PBEsol predicts that a neutral Nb monovacancy (VNb) in A15 Nb3Al (32-atom cell, Al-rich) has a formation energy of 2.05 eV.

PBEsol gives monoclinic AlGaO3 [C2/m, #12] an average distance between Al and its 4 nearest neighbours of 1.891 Å and an average distance between Ga and its 4 nearest neighbours of 1.845 Å.

LDA gives neutral antisite In on the Al sublattice (InAl) (next to 4 P) in ordered In0.5Al0.5P0.75As0.25 [Amm2, #38] (32-atom cell) a calculated widest gap in the density of states around EF of 1.155 eV and a calculated HOMO-LUMO gap of 1.155 eV.

rVV10 predicts that an ultrathin sheet of vulcanite CuTe (1 layer) has an enthalpy of formation of 0.08 eV per atom.

r2SCAN gives a Sb atom occupying a Ge lattice site (SbGe) (next to 3 Ni and 3 Pt) in Pt3Ni4Ge3Si [P3m1, #156] (16.7% Sb) a lattice constant a of 3.879 Å, a c lattice constant of 12.39 Å, an average distance from the dopant site to its 6 nearest neighbors of 2.634 Å and a volumetric strain based on volume per atom of 3.164 %.

HSE06@PBE predicts that a neutral S monovacancy (VS) (site 2 of 2) in a sheet of ordered AlTe0.25Se0.25S0.5 (32-atom cell) has a calculated widest gap in the density of states around EF of 1.690 eV and a calculated HOMO-LUMO gap of 1.690 eV.

PBE predicts that intermetallic AgAuCu3Al5 [Cm, #8] has a volumetric mass density of 6.735 g/cm3, an average nearest-neighbor distance of 2.511 Å, a lattice constant a of 12.37 Å, a length of lattice vector b of 4.179 Å, a c lattice constant of 7.342 Å and an angle β between the conventional lattice vectors a and c of 125.0 deg.

PBEsol gives MgSiN2(11-20) [P3m1, #156] (6.2 Å film) an E_surf of 1.09 J m⁻².